Simulation summary

Pd4SnPbGe2 (space group Cc)
functional: DFT (PBE)
remark: doubtful: it includes the strain energy of another functional's geometry
formation energy referenced to the Pmn21 phases of Pd2SnGe and Pd2PbGe: 2.614 meV atom⁻¹